Calculated properties

We ran r2SCAN meta-GGA on SrRuO(O2)2 (P4/mcc) and found that its formation energy is -1.43 eV/atom.
When InMoO (P-3m1) is calculated with r2SCAN meta-GGA, the density is 7.80 g/cm³, the energy above competing phases is 207 meV/atom, the cohesive energy is 4.50 eV/atom and the states at Fermi level is 0.30 per eV per atom.
When ZnMnCrTe3 (P3m1) is calculated with r²SCAN+rVV10, the density is 6.13 g/cm³, the energy above competing phases is 41 meV/atom, the cohesive energy is 3.19 eV/atom and the states at Fermi level is 0.15 per eV per atom.
When W2SiO6 (Fddd) is calculated with r2SCAN meta-GGA, the volume is 9.7 Å³/atom.
We ran r2SCAN meta-GGA on NiGa3O3 (P321) (remark: the magnetic order is undecided) and found that its magnetic moment is 0.01 μB/atom.
We ran r²SCAN+U on NiFeHTeO6 (Pc) and found that its formation energy is -1.32 eV/atom.
We ran r²SCAN+rVV10 on NaHgSb (F-43m) and found that its magnetic moment is 0.00 μB/atom.
When CsSr4YAs4 (P21/c) is calculated with r2SCAN meta-GGA, the volume is 35.9 Å³/atom.
We ran r2SCAN meta-GGA on Mn3MoO6 (R-3) and found that its largest atomic moment is 3.94 μB, its magnetisation is 0.00 T and its lead of parallel spins over the best other order is -32 meV per magnetic atom.
We ran r2SCAN meta-GGA on Sr6CaTa4V2O21 (C2) and found that its density is 6.63 g/cm³, its energy above competing phases is 41 meV/atom and its cohesive energy is 6.56 eV/atom.
When KMoO2 (R-3m) is calculated with r²SCAN+U, the gain of the lowest order found, collinear or not, over the try's own is 0.0 meV per magnetic atom, the gain of a non-collinear order with the crystal held is 8.5 meV per magnetic atom, the gain of a non-collinear order over the lowest collinear one is 0.0 meV per magnetic atom, the gain of a non-coplanar order over the lowest flat or collinear one is 0.0 meV per magnetic atom, the lead of the lowest order, collinear or not, over parallel spins is 61 meV per magnetic atom and the magnetisation with spins free to turn is 0.00 T.
We ran HSE06 hybrid DFT on MgRu2O6 (P-31m) and found that its calculated band gap is 2.01 eV.
When Ta5W2Fe6 (R-3m) is calculated with r2SCAN meta-GGA, the shear modulus is 106 GPa and the Young's modulus is 272 GPa.
We ran r2SCAN meta-GGA on SrNbWO6 (P4mm) (remark: the magnetic order is undecided) and found that its largest atomic moment is 0.17 μB, its magnetisation is 0.00 T, its size of the spin polarisation at Fermi level is 0.00 % and its lead of parallel spins over the best other order is -7 meV per magnetic atom.
We ran r2SCAN meta-GGA on CdBe2O3 (Pca21) and found that its density is 5.47 g/cm³ and its cohesive energy is 5.21 eV/atom.
We ran r2SCAN meta-GGA on TiIrCu2 (P4/nmm) and found that its volume is 13.3 Å³/atom.
When Na3Mg3Hf6Ta2N14 (R3) is calculated with DFT (PBEsol), the volume is 11.2 Å³/atom.
When Pb2OI2 (C2/m) is calculated with r2SCAN meta-GGA, the electronic permittivity by r2SCAN is 5.98.
When BaMnCrO6 (P21/c) is calculated with r²SCAN+U, the density is 4.44 g/cm³ and the energy above competing phases is 38 meV/atom.
We ran HSE06 hybrid DFT on Rb2K2TiSiF12 (P-3m1) and found that its calculated band gap is 6.92 eV.
We ran r2SCAN meta-GGA on Ti2SiO6 (P2) and found that its volume is 12.2 Å³/atom.
We ran r2SCAN meta-GGA on RbLuSb2O7 (Imma) and found that its formation energy is -2.15 eV/atom.
We ran r²SCAN+rVV10 on IrAsO5 (P-1) and found that its formation energy is -0.91 eV/atom.
When CuTaO3 (R-3c) is calculated with r²SCAN+U, the density is 8.78 g/cm³.
We ran r2SCAN meta-GGA on a (20-1)-oriented Nb6Mn6ZnGaSi4 surface (C2/m) and found that its surface energy is 2.31 J/m2.
We ran constrained RPA (on r²SCAN's bands without spin) on Li2RuNbO6 (R3) and found that its Hund's coupling J in the frontier d bands by constrained RPA is 0.21 eV, its ratio of the cost of moving an electron between two ions to its orbitals' spread by hopping is 2.28, its ratio U/W of the frontier d bands by constrained RPA is 1.98 and its repulsion U in the frontier d bands by constrained RPA is 2.1 eV.
When YMn2AlC (Cmcm) is calculated with DFT (PBEsol), the formation energy is -0.21 eV/atom.
When K2ReCl2F4 (I4/mmm) is calculated with r2SCAN meta-GGA, the volume is 22.8 Å³/atom.
We ran r2SCAN meta-GGA on YMgAuO3 (R-3m) and found that its energy above competing phases is 84 meV/atom.
When Bi2Mg10Te7 (Imm2) is calculated with r²SCAN+rVV10, the volume is 32.9 Å³/atom.
When Ni2InAlO5 (C2/m) is calculated with HSE06 hybrid DFT (remark: the magnetic order is undecided), the magnetic moment is 0.00 μB/atom.
When a (110)-oriented AgFe2SnC2O4F12 surface (C2/m) is calculated with r²SCAN+rVV10 (remark: may be polar), the surface energy is 0.45 J/m2.